Simulation summary

At the r²SCAN+rVV10 level, a Ta2V2WMo2As2(001) slab (#139) shows a surface energy per unit area of 0.44 J/m^2.
At the G0W0 with spin-orbit coupling level, BaLu2Te4 (#166) shows a computed band gap Eg of 1.52 eV.
At the r2SCAN level, NiZn15Si16P32 (#3) shows a maximum local moment m_max of 1.10 Bohr magnetons, a μ0M of 0.00 T and an energy change from FM to the most stable non-FM ordering of -9 meV per magnetic atom.
According to r²SCAN+rVV10, Cd14SnSe16 (Pma2) has a mean atomic volume of 28.5 Å³ per atom.